Compound; Case; Functional; Remark; Shortest Rh-Al distance (adsorbate Rh, surface Al) [angstrom]; Nearest-neighbour distance from adsorbate Rh to surface Rh [angstrom]; Shortest C-Rh distance (adsorbate C, surface Rh) [angstrom]; Shortest Cl-Rh distance (adsorbate Cl, surface Rh) [angstrom]; Shortest Cl-Al distance (adsorbate Cl, surface Al) [angstrom]; Maximum Rh-C bond length within the adsorbate [angstrom]
RhCl(CO)2 on Al/Rh-terminated RhAl(110) with 5.9 preadsorbed Cl atoms/nm²; 1.01 nm² cell; rev-vdW-DF2; an adsorbed state may be short-lived; 2.42; 2.78; 2.09; 2.57; 2.64; 1.97